DFT results

revTPSS run on SrLa (P4/nmm, no. 129), in the unit cell of CaLa (remark: doubtful) finished: mean carrier speed at the Fermi energy = 1.929 10⁵ m/s
HSE06 run on PtZn2 (I4/mmm), on the lattice of PtAu2 (remark: doubtful) finished: mean carrier speed at the Fermi energy = 9.757 10⁵ m/s
AM05 run on IrRu (Pmmn, no. 59) (remark: doubtful) finished: mean carrier speed at the Fermi energy = 5.970 10⁵ m/s
PBEsol+SOC run on SrZrPd2 (P4/mmm, no. 123) (remark: doubtful) finished: mean carrier speed at the Fermi energy = 3.928 10⁵ m/s
LDA run on Cu2AgZn (P4/mmm, no. 123) (remark: doubtful) finished: mean carrier speed at the Fermi energy = 10.57 10⁵ m/s
WC run on Au2SbTe (P-6m2, no. 187) (remark: doubtful) finished: mean carrier speed at the Fermi energy = 9.201 10⁵ m/s
HSE06 run on Ag2CuZn (P4mm), on the lattice of Ir2CuZn (remark: doubtful) finished: mean carrier speed at the Fermi energy = 12.41 10⁵ m/s
HSE06 run on Au3Zn (Pm-3m, no. 221) (remark: doubtful) finished: mean carrier speed at the Fermi energy = 13.02 10⁵ m/s
MS2 run on CuLi (Pm-3m, no. 221) (remark: doubtful) finished: mean carrier speed at the Fermi energy = 9.270 10⁵ m/s
PBEsol run on Sr2CuSi (R3m), on the lattice of Sr2CuGa (remark: doubtful) finished: mean carrier speed at the Fermi energy = 2.504 10⁵ m/s
HSEsol run on ordered In0.5Ga0.5Te (P4/mmm, no. 123), at 3 gigapascals (remark: doubtful) finished: mean carrier speed at the Fermi energy = 8.316 10⁵ m/s
PBEsol run on GaAg3 (P-6m2, no. 187) (remark: doubtful) finished: mean carrier speed at the Fermi energy = 11.05 10⁵ m/s
r2SCAN-L run on 1T-palladium diselenide (P-3m1, no. 164) (remark: doubtful) finished: mean carrier speed at the Fermi energy = 4.641 10⁵ m/s
PBEsol run on TiTaWAl (F-43m, no. 216) (remark: doubtful) finished: mean carrier speed at the Fermi energy = 2.035 10⁵ m/s
WC run on CaPtAs (P-6m2, no. 187) (remark: doubtful) finished: mean carrier speed at the Fermi energy = 6.054 10⁵ m/s
HSEsol+SOC run on La2IrRh (Fm-3m) (remark: doubtful) finished: mean carrier speed at the Fermi energy = 4.490 10⁵ m/s
LDA (VWN) run on TaRuNiCu (Pmmm, no. 47) (remark: doubtful) finished: mean carrier speed at the Fermi energy = 3.572 10⁵ m/s
AM05 run on SrSbAs (P3m1), on the lattice of BaSbAs (remark: doubtful) finished: mean carrier speed at the Fermi energy = 5.675 10⁵ m/s
OFR2 run on Pt3Cd (Pm-3m) (remark: doubtful) finished: mean carrier speed at the Fermi energy = 4.021 10⁵ m/s
r2SCAN run on MnAgZnIn (P4mm) finished: mean carrier speed at the Fermi energy = 5.672 10⁵ m/s, spin polarisation near the Fermi level = -39.02 %, highest spin moment of any atom = 3.773 μB
LAK run on InSi (Cmcm, no. 63) (remark: doubtful) finished: mean carrier speed at the Fermi energy = 10.72 10⁵ m/s
OFR2 run on AuCu (Pm-3m, no. 221) (remark: doubtful) finished: mean carrier speed at the Fermi energy = 10.94 10⁵ m/s
PBEsol+D3(BJ)+SOC run on ordered Al0.5Ga0.5 (P-6m2, no. 187) (remark: doubtful) finished: mean carrier speed at the Fermi energy = 14.97 10⁵ m/s
r2SCAN run on hcp elemental cadmium, ε = -2.25% along [11-20], all other strain components zero (remark: doubtful) finished: mean carrier speed at the Fermi energy = 12.81 10⁵ m/s